{"formula": "amorphous In-Ga-Zn oxide (In:Ga:Zn = 1:3:6)", "case": "Zn atom (neighbours O at 1.90, 1.90 and 2.00 Å; H at 1.63 Å; nearest metal Zn at 2.82 Å; 1.63 Å from the defect) at interstitial H (charge -1; as H on metal; nearest metals Zn at 1.6 Å, Zn at 1.7 Å, Zn at 2.8 Å, Zn at 2.8 Å and Ga at 2.9 Å)", "xc": "r²SCAN", "remark": "such values missed their lab check; a learned potential made the glass; usually not the lowest form at this charge; includes a lasting rearrangement of the glass", "⁶⁷Zn NMR quadrupolar coupling parameter C_Q [MHz]": 8.3, "quadrupole asymmetry parameter η": 0.78}
{"formula": "alpha-quartz silica", "sg": "P3₂21, #154", "case": "Sn_{Si}-Ge_{Si}, spin-polarized, total moment 0 μB at charge state 0 and 1 μB at charge state -1", "xc": "r²SCAN", "remark": "the same atoms are lower as another defect; one vibration describes it poorly; such values missed their lab check", "Huang-Rhys parameter for charge state 0, from the relaxed geometry of charge state -1": 81, "accepting-mode phonon energy ħΩ for charge state 0, along the 0/-1 configuration coordinate [meV]": 21, "Huang-Rhys parameter for charge state -1, from the relaxed geometry of charge state 0": 45, "accepting-mode phonon energy ħΩ for charge state -1, along the 0/-1 configuration coordinate [meV]": 26, "PL FWHM (0 K, hole capture, initial charge -1) [eV]": 0.63}
{"formula": "ZnSe (F-43m) with P on 6.25% of the Se sites (1.4×10²¹ cm⁻³)", "case": "periodic array of neutral dopants, at the undoped r2SCAN lattice, no spin-orbit coupling", "xc": "LAK on r2SCAN geometries", "remark": "not checked against measurements", "depth of E_F below the valence-band edge for rigid undoped-host bands with the same hole count [eV]": 0.220, "DOS at the Fermi level in the rigid-band approximation (undoped host, same hole density) [per eV per cm³]": 9.7e+21}
{"formula": "amorphous In-Ga-Zn-O (In:Ga:Zn = 5:1:3)", "case": "Zn atom (bonded to 4 O; 3.65 Å from the defect) at an O vacancy (charge +2; the missing O was bonded to 1 In, 1 Ga and 1 Zn; nearest metals Ga at 1.8 Å, Zn at 2.1 Å, In at 2.4 Å, Zn at 3.3 Å and In at 3.4 Å)", "xc": "LAK on r2SCAN geometries", "remark": "such values missed their lab check; a learned potential made the glass", "⁶⁷Zn NMR quadrupolar coupling parameter C_Q [MHz]": -29.9}
{"formula": "SiF2N(CH3)2 adsorbed on Si/Ti-terminated Ti5Si3(0001)", "xc": "RPBE//rev-vdW-DF2", "remark": "the same calculation in rev-vdW-DF2 missed its lab check; the program warned about an electronic state", "formation energy, gas references CH₄, NH₃, SiH₄, HF and H₂ [eV]": -1.57}
{"formula": "Mn_Co at the Si-terminated CoSi₂(111)/Ta-terminated WC-type TaN(0001) coincidence interface", "case": "Γ = 1/0.86 atoms/nm², 7:12 interface supercell, twisted by 10.9°, TaN lattice strained -2.2% and -2.2%", "xc": "r²SCAN", "remark": "not checked against measurements; an idealized interface, with no sites tried inside the TaN; the conductor would break within itself first", "ΔE_FS of a substitutional solute, bulk CoSi₂ site to CoSi₂ fracture surface (negative if bound) [eV]": -0.53}
{"formula": "uncovered (110) face of molybdenum", "case": "band of the bend of CH bonded to two C and two Mo (mixed with the C-C stretch of CH bonded to two C and two Mo; the 3rd highest in wavenumber of 7 such; 2 modes per cell) at the reacting site before the step C5H5* + H* → CpH (earlier: CpH dissociates at a bond to H), 1.1 nm² supercell", "xc": "GGA-PBEsol", "remark": "not checked against measurements", "infrared intensity I_⊥ (per cell, field perpendicular to the surface plane) [km/mol]": 0.2}
{"formula": "Ag(100) surface carrying 12.0 adsorbed fluorine atoms per nm², with no termination before adsorption", "case": "surface unit cell of 1.33 nm²", "xc": "RPBE//r2SCAN+rVV10", "remark": "a rebuilt layer, which a real surface needn't reach; r2SCAN+rVV10 missed its lab check on level shifts", "φ [eV]": 5.58, "work function change relative to the unmodified surface [eV]": 1.54}